DFT results

Q: What does HISS give for tetragonal Ti2FePtSb2 (I-42d) (remark: doubtful)?
A: The me* is 2.04 m₀.

Q: What does DFT-r2SCAN give for tetragonal TiNbAl2 (P4/mmm)?
A: The density of states within about 0.4 eV of the Fermi energy is 0.565 states/eV per atom.

Task: estimate the HISS result for the (10-11) trigonal lithium hexafluorozirconate surface (9.5-Å-thick slab).
Answer: theoretical Eg 9.69 eV

Task: estimate the DFT-PBEsol result for a neutral La vacancy (V_La) in tetragonal La2Ag4ZnGa3 (P-4m2) (30-atom cell, μi = μi(pure element)).
Answer: energy of formation 3.80 eV

Task: estimate the SevenNet-l3i5 (machine-learned potential) result for Au replacing Co (Au_Co) (site 1 of 2) in monoclinic MgCo6Zn6 (C2/m) (substitution level 1/12).
Answer: energy of substitution -0.06 eV

Q: What does r2SCAN+rVV10 give for the (11-20) rhombohedral BaVF6 surface (R-3m) (11.1-Å-thick slab)?
A: The max. atomic spin moment ms is 0.826 μ_B.

Q: What does DFT-PBEsol give for the (010) monoclinic Cu2CdGeSSe3 surface (Cm) (8.0-Å-thick slab)?
A: The surface energy is 0.54 J m-2.

Task: estimate the DFT-r2SCAN result for a neutral Zr interstitial in Na2ZrF6 (P-31m) (27-atom cell).
Answer: net μ_spin per cell 2 μ_B

Q: What does PBEsol+DMFT give for orthorhombic Y2Ni2Al (Immm)?
A: The theoretical Eg is 0.00 eV.

Q: What does DFT-r2SCAN give for a neutral Ca vacancy (V_Ca) in tetragonal CaLaY2Ru (P4/mmm) (calculated in a cell of 30 atoms)?
A: The average outward movement of the atoms coordinating the defect site is -0.019 angstrom and the maximum atomic displacement in the host lattice is 0.213 angstrom.

Q: What does DFT-HSE06 give for a neutral Sb vacancy (V_Sb) in cubic Ca3SbBr3 (Pm-3m) (calculated in a cell of 28 atoms)?
A: The theoretical widest band gap in the vicinity of the Fermi level is 1.773 eV and the theoretical E_gap (HOMO-LUMO) is 0.000 eV.

Q: What does DFT-HSE06 give for the (001) surface of V5Al2 (C2/m) (13.2 Å film)?
A: The density of states within about 0.2 eV of the Fermi energy is 0.652 states/eV per atom.